At the DFT (r2SCAN) level, wurtzite Al0.75Sc0.25N containing 16.7 at.% yttrium relative to total cations ((0001)-oriented film at -3% biaxial strain, single Al28Sc12Y8N48 special quasirandom structure) (remark: the same calculation in r2SCAN+rVV10 missed its lab check) shows an in-plane optical dielectric constant (perpendicular to c) of 5.22 and a high-frequency dielectric constant parallel to the c axis of 5.36. According to DFT (LDA), wurtzite GaN containing 16.7 at.% boron relative to total cations ((0001)-oriented film at +3% biaxial strain, single Ga40B8N48 special quasirandom structure) (remark: the same calculation in r2SCAN+rVV10 missed its lab check) has an in-plane optical dielectric constant (perpendicular to c) of 5.92 and a high-frequency dielectric constant parallel to the c axis of 5.81. According to hybrid DFT (HSE06), wurtzite Al0.83Sc0.17N with Y on 12.5% of the cation sites (stress-free, one quasi-random Al34Sc8Y6N48 cell) (remark: the same calculation in r2SCAN+rVV10 missed its lab check) has an in-plane optical dielectric constant (perpendicular to c) of 4.73 and a high-frequency dielectric constant parallel to the c axis of 4.93. At the r2SCAN+rVV10 level, w-Ga0.75Sc0.25N with mutually compensating cation and nitrogen vacancies (4.17% and 4.17% of the respective sublattices) (relaxed lattice parameters and positions (zero stress), one Ga34Sc12N46 SQS, no configurational averaging) (remark: this method missed its lab check) shows an in-plane optical dielectric constant (perpendicular to c) of 5.83 and a high-frequency dielectric constant parallel to the c axis of 5.88. At the DFT (r2SCAN) level, Mg-Ta co-doped wurtzite AlN with 25% Mg and 12.5% Ta on the cation sites ((0001)-oriented film at +3% biaxial strain, single Al30Mg12Ta6N48 special quasirandom structure) (remark: the same calculation in r2SCAN+rVV10 missed its lab check) shows an in-plane optical dielectric constant (perpendicular to c) of 4.79 and a high-frequency dielectric constant parallel to the c axis of 5.17. According to DFT (LDA), wurtzite ZnO with Mg on 66.7% of the cation sites ((0001) film at -2% biaxial strain, one quasi-random Mg32Zn16O48 cell) (remark: the same calculation in r2SCAN+rVV10 missed its lab check) has an in-plane optical dielectric constant (perpendicular to c) of 3.40 and a high-frequency dielectric constant parallel to the c axis of 3.50. According to DFT (r2SCAN), wurtzite AlN containing 6.25 at.% boron relative to total cations (relaxed lattice parameters and positions (zero stress), one Al45B3N48 SQS, no configurational averaging) (remark: the same calculation in r2SCAN+rVV10 missed its lab check) has an in-plane optical dielectric constant (perpendicular to c) of 4.24 and a high-frequency dielectric constant parallel to the c axis of 4.42. At the DFT-PBEsol level, wurtzite Al0.67Sc0.33N with B on 4.17% of the cation sites (stress-free, one quasi-random Al30Sc16B2N48 cell) (remark: the same calculation in r2SCAN+rVV10 missed its lab check) shows an in-plane optical dielectric constant (perpendicular to c) of 5.50 and a high-frequency dielectric constant parallel to the c axis of 5.83. At the r2SCAN+rVV10 level, wurtzite Al0.67Sc0.33N containing 12.5 at.% boron relative to total cations (relaxed lattice parameters and positions (zero stress), one Al26Sc16B6N48 SQS, no configurational averaging) (remark: this method missed its lab check) shows an in-plane optical dielectric constant (perpendicular to c) of 5.20 and a high-frequency dielectric constant parallel to the c axis of 5.34. At the DFT (LDA) level, wurtzite Al0.83Sc0.17N containing 4.17 at.% gadolinium relative to total cations (relaxed lattice parameters and positions (zero stress), one Al38Sc8Gd2N48 SQS, no configurational averaging) (remark: the same calculation in r2SCAN+rVV10 missed its lab check) shows an in-plane optical dielectric constant (perpendicular to c) of 5.13 and a high-frequency dielectric constant parallel to the c axis of 5.31. At the DFT-PBEsol level, hafnium-doped wurtzite Al0.75Sc0.25N (6.25% of the cation sites) with 2.08% compensating cation vacancies (relaxed lattice parameters and positions (zero stress), one Al32Sc12Hf3N48 SQS, no configurational averaging) (remark: the same calculation in r2SCAN+rVV10 missed its lab check) shows an in-plane optical dielectric constant (perpendicular to c) of 5.43 and a high-frequency dielectric constant parallel to the c axis of 5.81. According to DFT-PBEsol, Zn-Ti co-doped wurtzite AlN with 8.33% Zn and 8.33% Ti on the cation sites ((0001)-oriented film at -3% biaxial strain, single Al40Zn4Ti4N48 special quasirandom structure) (remark: the same calculation in r2SCAN+rVV10 missed its lab check) has an in-plane optical dielectric constant (perpendicular to c) of 5.08 and a high-frequency dielectric constant parallel to the c axis of 5.60. At the DFT (r2SCAN) level, wurtzite GaN with Sc on 41.7% of the cation sites ((0001) film at +1% biaxial strain, one quasi-random Ga28Sc20N48 cell) (remark: the same calculation in r2SCAN+rVV10 missed its lab check) shows an in-plane optical dielectric constant (perpendicular to c) of 5.85 and a high-frequency dielectric constant parallel to the c axis of 6.03. According to DFT (r2SCAN), wurtzite-type AlN with boron on 8.33% of the cation sites, filling adjoining basal planes sequentially (Al44B4N48 periodic cell, no epitaxial constraint, relaxed lattice) (remark: the same calculation in r2SCAN+rVV10 missed its lab check) has an in-plane optical dielectric constant (perpendicular to c) of 4.27 and a high-frequency dielectric constant parallel to the c axis of 4.42. At the DFT-PBEsol level, wurtzite AlN containing 4.17 at.% boron relative to total cations ((0001)-oriented film at +3% biaxial strain, single Al46B2N48 special quasirandom structure) (remark: the same calculation in r2SCAN+rVV10 missed its lab check) shows an in-plane optical dielectric constant (perpendicular to c) of 4.69 and a high-frequency dielectric constant parallel to the c axis of 4.86. According to DFT-PBEsol, wurtzite AlN with Sr on 12.5% of the cation sites and Sn on 12.5% of the cation sites (stress-free, one quasi-random Al36Sr6Sn6N48 cell) (remark: the same calculation in r2SCAN+rVV10 missed its lab check) has an in-plane optical dielectric constant (perpendicular to c) of 5.45 and a high-frequency dielectric constant parallel to the c axis of 5.65.